Calculated properties

Ag₉Ge₂O₈I (C2/m) by HSE12 => DOS within ~0.4 eV of E_F 0.009 states/eV per atom
Ga₅PSb₄ (I-4), tin atom occupying a gallium lattice site (next to 4 Sb), 1 in 20 by optB86b-vdW => calculated HOMO-LUMO energy gap ΔE_HL 0.000 eV
In₃Ga₂Al₂Sb₇ (Cm), neutral missing antimony atom (site 5 of 7), 42-atom cell, from the pure elements by HSE06 (remark: doubtful: it includes the strain energy of another functional's geometry) => formation energy E_f 2.84 eV
MoSi₂C₃ (P6₃mc), neutral copper interstitial defect, 48-atom cell, from the pure elements by optB88-vdW (remark: doubtful: it includes the strain energy of another functional's geometry) => formation energy E_f 3.94 eV
TiIrSi (Pnma) by PBEsol => DOS within ~0.4 eV of E_F 0.641 states/eV per atom
GaBiV₂O₈ (P-1) by LAK (remark: doubtful: it includes the strain energy of another functional's geometry) => formation energy from the elements -2.27 eV per atom
MgPt₂Al (P4/mmm) by PET-OMat-S (machine-learned potential) => wavenumber of the lowest-lying optical phonon at the Brillouin zone centre (negative if imaginary) 70.78 cm⁻¹
SmAgPb (P6₃mc) by r2SCAN => DOS spin polarization near E_F 74.38 %, maximum atom-resolved spin moment 5.355 Bohr magnetons
Sn₂PtS₆ (C2/m) by r2SCAN+rVV10 (remark: doubtful: it includes the strain energy of another functional's geometry) => formation energy from the elements -0.59 eV per atom
Ga₂PBi (I-42d), (110) surface plane, 4.2 Å film by PBEsol => surface formation energy 0.46 J m-2
TiV2Mn (Immm), (100) surface, 8.8 Å film by LDA => magnetization M 0.32 μB/atom
B2 PdCu, chromium atom occupying a copper lattice site, 1 in 16 by r2SCAN+rVV10 => DOS spin polarization near E_F 13.90 %, total spin moment m_s of the cell 3.049 Bohr magnetons, maximum atom-resolved spin moment 3.088 Bohr magnetons
MgScAu₄Al₂ (R-3m), neutral missing gold atom (next to 4 Al, 6 Au, 1 Mg and 3 Sc), 32-atom cell by LAK => DOS within ~0.4 eV of E_F 0.351 states/eV per atom
Sc2ZnAl2 (P4/mbm), (100) surface, 9.8 Å film by r2SCAN => DOS within ~0.2 eV of E_F 0.814 states/eV per atom
tetragonal CrB, (100) surface plane, 7.2 Å film by PBEsol => magnetization M 0.28 μB/atom
Sn3GeSe4 (P2/c) by PBEsol => atomic volume 25.1 Å³/atom
Ag₄Cd₂SiGeS₈ (Pm) by PET-OMAD-S+D3(BJ) (machine-learned potential) => polycrystalline transverse sound velocity 1.747 km/s, Debye temperature (elastic) 212.8 K
PtIn₅ (I4/mcm) by PBEsol => wavenumber of the lowest-lying optical phonon at the Brillouin zone centre (negative if imaginary) 44.86 cm⁻¹
Fe₃Co₃PdNi₉ (Pm), neutral missing cobalt atom (next to 1 Co, 2 Fe, 7 Ni and 2 Pd), 32-atom cell by PBEsol => DOS within ~0.4 eV of E_F 1.047 states/eV per atom, DOS spin polarization near E_F -52.87 %, total spin moment m_s of the cell 36.28 Bohr magnetons, maximum atom-resolved spin moment 2.794 Bohr magnetons
Ca₂Zn₂AsPH₂ (Cm) by PBEsol => ΔH_mix relative to CaZnPH (P63mc) and CaZnAsH (P63mc) 1.911 meV/atom
HfSi₄Ge₂C₇ (Cm) by PET-OMAD-S (machine-learned potential) => formation energy from the elements 0.01 eV per atom
Hf2RhAu3 (P4mm), (110) surface, 7.4 Å film by TM => DOS within ~0.2 eV of E_F 0.602 states/eV per atom
Pt₇Sb (Fm-3m), indium atom occupying an antimony lattice site, 12.5% In by r2SCAN => DOS within ~0.4 eV of E_F 1.000 states/eV per atom
ZrTe2 (P63mc), As substituting for Te (site 2 of 2), 1 in 16 by rev-vdW-DF2 => substitutional energy 0.77 eV